HfZrMo4O16 [C2] / r2SCAN / effective mass of electrons: 1.63 m₀
monoclinic B₆As₅Sb [Cm], +1% (001) biaxial strain / r2SCAN / effective mass of electrons: 0.29 m₀
SrPtF6 [Fm-3m], +4.5% biaxial strain in the (001) plane, other dimensions held / GLLB-SC (remark: doubtful) / effective mass of electrons: 2.54 m₀
orthorhombic trilead tetraoxide [Pbam] / PBEsol / effective mass of electrons: 0.57 m₀
rhombohedral Al₇Sb₅As₂ [R3m], -2% (0001) biaxial strain / TASK / effective mass of electrons: 0.34 m₀
rhombohedral carbon dioxide [R3̄c], under 1 GPa / r2SCAN+D3(BJ) / effective mass of electrons: 0.70 m₀
triclinic WSeBr₂I₂ [P1] / HSE06 (remark: doubtful) / effective mass of electrons: 1.83 m₀
trigonal Nb₂Ag₂MgBaO₈ [P3̄] / LAK / effective mass of electrons: 0.59 m₀
monoclinic CuLuSSe [C2/m] / r2SCAN / effective mass of electrons: 0.94 m₀
rhombohedral AlBiO₃ [R3m] / r2SCAN / effective mass of electrons: 0.32 m₀
tetragonal CdKRbO₂ [I4mm], +3% (001) biaxial strain / PBEsol+D3(BJ) / effective mass of electrons: 0.66 m₀
rhombohedral Li₂SiSeO₆ [R3] / PBEsol / effective mass of electrons: 0.86 m₀
WSe2 [P-6m2] / r2SCAN / effective mass of electrons: 0.57 m₀
C3H12InN [R3m] / PBEsol / effective mass of electrons: 1.74 m₀
tetragonal CoRb₂CsO₄ [I4̄m2] / PBEsol (remark: doubtful) / effective mass of electrons: 2.68 m₀
Rb2SCl4Br2 [I4/mmm] / PBEsol / effective mass of electrons: 0.44 m₀
orthorhombic GaAlLi₂K₄P₄ [I222], +1.5% (001) biaxial strain / PBEsol / effective mass of electrons: 0.65 m₀
wurtzite gallium monoarsenide [P6₃mc], (112̄0) in-plane biaxial strain of +3%, no out-of-plane cell relaxation / MS2 (remark: doubtful: the gap is so narrow that the bands may be inverted) / effective mass of electrons: 0.03 m₀; vs measured: unstrained GaAs (phase not stated): electron mass 0.066 m_e (smallest effective mass)
monoclinic GaScCl₆ [C2] / PBEsol (remark: doubtful) / effective mass of electrons: 1.42 m₀
monoclinic Ca₃SrGe₄O₁₂ [Pm] / r2SCAN / effective mass of electrons: 0.48 m₀
tetragonal boron nitride [P4₂/mnm] / r2SCAN / effective mass of electrons: 0.42 m₀
monoclinic C₁₃H₁₀N₄Se₅ [C2] / rVV10 / effective mass of electrons: 2.15 m₀
orthorhombic C₂H₆Cl₅SeTa [Cmc2₁] / HSE06+D3 (remark: doubtful) / effective mass of electrons: 5.22 m₀
monoclinic strontium pyroniobate [C2/m] / MS2 (remark: doubtful) / effective mass of electrons: 2.20 m₀